r2SCAN ΔSCF on r2SCAN+rVV10 geometries run on O(2×2)/Ru(0001) surface with hcp-site O at 1/4 ML coverage, surface Ru atom (bonded to 9 Ru, and to O of the adsorbate; 1.2 Å below the adsorbate-free surface's top heavy atom; one of 3 alike) beside reacted RuO4 (split into O2Ru (on Ru) and 2 × O (on Ru)), surface concentration Γ = 0.99 nm⁻² (remark: its lab check passed, but had no case like this; other products may be lower) finished: core-level Ru 3d5/2 binding energy (from the Fermi level, calibrated to one measured line) = 279.97 eV, core-level Ru 3d5/2 binding-energy shift (relative to the substrate's own line) = -0.02 eV, initial-state part of the Ru 3d5/2 shift (relative to the substrate's own line) = 0.08 eV, final-state (screening) part of the Ru 3d5/2 shift (relative to the substrate's own line) = -0.10 eV